bare monoclinic HfO2(-111), surface O atom (bonded to 2 Hf, and to Ti of the adsorbate; level with the adsorbate-free surface's top heavy atom; one of 2 alike) beside the adsorbed product of the step TiCl3* → TiCl2* + Cl* (earlier: TiCl4 dissociates at its bond to Cl), coverage 0.76 per nm² | PBEsol ΔSCF on r²SCAN+rVV10 geometries (remark: its lab check passed, but had no case like this; the product may have lower forms) | O 1s binding energy (referenced to the vacuum level of the adsorbate-free surface, calibrated to one measured line) 536.27 eV | O 1s relative binding energy (substrate line set to zero) 0.62 eV